| crystal | symmetry | case | theory | remark | result |
|---|---|---|---|---|---|
| ZrMoCN | R3m | - | MACE-MPA-0 (machine-learned potential) | - | compression modulus 227 GPa |
| TaVN₂ | P4/mmm | - | optB88-vdW | - | net spin moment 0.3 μB per atom |
| RhCo | P-3m1 | -0.5% uniaxial strain along [11-20] | GGA-PBE | - | average transverse strain 0.136 % |
| VMnB₄ | Pmmm | -2.4% biaxial strain parallel to (100) | GGA-PBE | - | net spin moment 0.3 μB per atom |
| AgAuPdSn | Pm | - | WC | doubtful: it includes the strain energy of another functional's geometry | enthalpy of formation -0.2 eV/atom |
| LiCo₃O₆ | C2/m | +1% biaxial strain parallel to (001) | GGA-PBEsol | - | calculated VBM–CBM gap 0.0 eV |
| PbMg2I6 | R3m | - | PBE+D3(BJ) | - | average volume per atom 36 Å3/atom |
| ordered Ge₀.₇₅Si₀.₂₅ | R3m | - | PBE0@PBE | - | calculated Eg (direct) 1.561 eV |
| InGa₂AlSb₄ | R3m | - | LDA | doubtful | elastic modulus C44 26.39 GPa; Poisson's ratio νH in the Hill approximation 0.266; calculated Vickers hardness (empirical relation) 4.317 GPa; speed of sound (longitudinal, polycrystalline) 4.066 km s⁻¹; speed of sound (shear waves, polycrystal) 2.296 km s⁻¹; Debye temperature from elastic constants 246.3 K |
| Mg3ZnTe4 | Cmmm | -1.5% uniaxial strain along [001] | r²SCAN | - | E_strained − E_unstrained 1.438 meV atom⁻¹; σ_uniaxial (tensile > 0) -1.194 GPa |
| ordered Mg₀.₅Zn₀.₅Te | P3m1 | - | SevenNet-0 (machine-learned potential) | - | average volume per atom 32 Å3/atom |
| ordered Ta₁.₅Nb₁.₅Sn | Pmm2 | -2% strain applied along the [100] axis | GGA-PBEsol | - | distance from niobium to the furthest atom in its first coordination sphere 3.266 Å; average transverse strain 0.565 % |
| ZrSiGe₂ | Amm2 | - | r2SCAN+SOC | - | density of states within about 0.2 eV of the Fermi energy 0.422 states/eV per atom; average Fermi velocity 4.711 10⁵ m/s |
| HfZr2Ti3N6 | Cm | -3% biaxial strain in the (001) plane | r²SCAN | - | distance from nitrogen to the furthest atom in its first coordination sphere 2.317 Å; ε⊥ (normal to the (001) plane) 1.860 % |
| Mo₂ReS₃Se₃ | - | two-dimensional structure, ε_biax = +1.5% in plane | LDA+SOC | doubtful: the average over energy may be far from the value at the Fermi level itself, and can even change the other way | density of states within about 0.2 eV of the Fermi energy 0.450 states/eV per atom |
| BaCaMg₂O₄ | P4/mmm | - | MACE-MPA-0 (machine-learned potential) | - | minimum optical phonon frequency ω_min at the Γ point (imaginary modes negative) -170.9 cm^-1 |